Computed values

lone iridium adatom at a B step on Ir(111) whose edge has tungsten in every second site by transition-state theory on r²SCAN+rVV10 (remark: this method missed its lab check on barriers; the added element's arrangement is assumed) -> rate per path of descending the step by a hop (25 °C) 1e+07 s⁻¹, rate per path of descending the step by a hop (100 °C) 1.1e+08 s⁻¹, rate per path of descending the step by a hop (250 °C) 1.8e+09 s⁻¹, rate per path of descending the step by a hop (400 °C) 8.3e+09 s⁻¹
a single Cu adatom at an A step (with a square microfacet) of Cu(111) by transition-state theory on RPBE with r²SCAN+rVV10's prefactor (remark: the same calculation in r2SCAN+rVV10 missed its lab check on barriers) -> rate per path of descending the step by a hop (25 °C) 13000 s⁻¹, rate per path of descending the step by a hop (100 °C) 580000 s⁻¹, rate per path of descending the step by a hop (250 °C) 4.4e+07 s⁻¹, rate per path of descending the step by a hop (400 °C) 4.9e+08 s⁻¹
single Co adatom at an A-type step on Co(0001) by transition-state theory on r²SCAN+rVV10 with RPBE's prefactor (remark: this method missed its lab check on barriers) -> rate per path of descending the step by a hop (25 °C) 0.68 s⁻¹, rate per path of descending the step by a hop (100 °C) 240 s⁻¹, rate per path of descending the step by a hop (250 °C) 190000 s⁻¹, rate per path of descending the step by a hop (400 °C) 7.8e+06 s⁻¹
single Ni adatom at a close-packed step of Mo(110) by transition-state theory on PBEsol with r²SCAN+rVV10's prefactor (remark: the same calculation in r2SCAN+rVV10 missed its lab check on barriers) -> rate per path of descending the step by a hop (25 °C) 0.0051 s⁻¹, rate per path of descending the step by a hop (100 °C) 4.3 s⁻¹, rate per path of descending the step by a hop (250 °C) 9300 s⁻¹, rate per path of descending the step by a hop (400 °C) 660000 s⁻¹
Cu/Ru(0001) (single adatom, B step, triangular microfacet) by transition-state theory on RPBE with PBEsol's prefactor (remark: the same calculation in r2SCAN+rVV10 missed its lab check on barriers) -> rate per path of descending the step by a hop (25 °C) 20000 s⁻¹, rate per path of descending the step by a hop (100 °C) 790000 s⁻¹, rate per path of descending the step by a hop (250 °C) 5.3e+07 s⁻¹, rate per path of descending the step by a hop (400 °C) 5.5e+08 s⁻¹
a single W adatom at a close-packed step of Ag(100) by transition-state theory on RPBE with r²SCAN+rVV10's prefactor (remark: the same calculation in r2SCAN+rVV10 missed its lab check on barriers; the adatom is metastable, as it's lower once it enters or rearranges the surface) -> rate per path of descending the step by a hop (25 °C) 0.34 s⁻¹, rate per path of descending the step by a hop (100 °C) 130 s⁻¹, rate per path of descending the step by a hop (250 °C) 120000 s⁻¹, rate per path of descending the step by a hop (400 °C) 5.1e+06 s⁻¹
single Ta adatom at a close-packed step of W(110) by transition-state theory on RPBE with r²SCAN+rVV10's prefactor (remark: the same calculation in r2SCAN+rVV10 missed its lab check on barriers) -> rate per path of descending the step by a hop (25 °C) 2e-21 s⁻¹, rate per path of descending the step by a hop (100 °C) 9.2e-15 s⁻¹, rate per path of descending the step by a hop (250 °C) 3.6e-07 s⁻¹, rate per path of descending the step by a hop (400 °C) 0.0058 s⁻¹
Cu/Rh(111) (single adatom, B step, triangular microfacet) by transition-state theory on r²SCAN+rVV10 with PBEsol's prefactor (remark: this method missed its lab check on barriers; the slab's magnetism may be an artefact) -> rate per path of descending the step by a hop (25 °C) 690 s⁻¹, rate per path of descending the step by a hop (100 °C) 55000 s⁻¹, rate per path of descending the step by a hop (250 °C) 8.1e+06 s⁻¹, rate per path of descending the step by a hop (400 °C) 1.3e+08 s⁻¹